Computed values

crystal	symmetry	system	functional	remark	result
Bi$_{8}$Mg$_{4}$Eu$_{3}$Sr	Amm2, no. 38	-	HSE	-	largest atomic spin magnetic moment 7.020 μ_B; E$_{mix}$ (ref. EuMgBi$_{2}$ and SrMgBi$_{2}$, both I4/mmm) -0.029 meV/atom
CoAgF$_{4}$	Cmmm, no. 65	-	PBEsol+SOC	not the ground state	largest atomic spin magnetic moment 2.993 μ_B; maximum magnitude of the site-projected orbital moment 0.145 μ_B
ReLi$_{2}$Br$_{6}$	P$\bar{3}$1m, no. 162	2D slab, 2-layer stack	rVV10	not the ground state	largest atomic spin magnetic moment 2.124 μ_B
FeAs$_{4}$	C2/m, no. 12	(010) facet, d$_{slab}$ = 11.2 Å	r²SCAN	-	largest atomic spin magnetic moment 2.789 μ_B
K2NaMnCl6	I4/m	-	GGA-PBEsol	-	largest atomic spin magnetic moment 3.548 μ_B
Al$_{5}$Mn	P$\bar{6}$2m, no. 189	(10$\bar{1}$0) facet, d$_{slab}$ = 4.0 Å	HSE12s	-	largest atomic spin magnetic moment 4.078 μ_B
β-HgS	-	Ag-on-Hg substitution (AgHg), 1-in-27 replacement	HSE	-	largest atomic spin magnetic moment 0.076 μ_B
Mn$_{2}$GeI$_{6}$	P$\bar{3}$1m, no. 162	2D slab, 2-layer stack	r2SCAN+rVV10	not the ground state	largest atomic spin magnetic moment 4.632 μ_B